{"formula": "alpha-AlF3", "case": "Ru_i center, optimal growth conditions for doping, Ru at 0 eV on a chemical-potential scale where the pure element is 0", "xc": "r²SCAN with HSE06 band edges", "remark": "a lower state may be missing; the defect may not keep this charge in a larger cell; an unsure finite-size correction; not checked against measurements", "formation energy with Fermi level at valence band top (charge +5) [eV]": -6.99}
{"formula": "Si30B8O72 model of borosilicate glass with four B for every 15 Si", "case": "reaction B-O + HF → B-F + H-O of one molecule with one B-O bond, one typical scissile bond of 1.36 Å, first coordination shell of the attacked B: 3 O, of the leaving O: 1 B and 1 Si subtending 125°", "xc": "rev-vdW-DF2 on r²SCAN+rVV10 geometries", "remark": "barely checked against measurements; the glass is a bond-switching model; probably about 0.2 eV too low, to judge by coupled cluster on molecules; the attacked bond doesn't fully break", "transition-state energy (relative to the free gas and the empty glass) [eV]": 0.71, "activation barrier (from the molecule's lowest state beside the bond) [eV]": 1.10}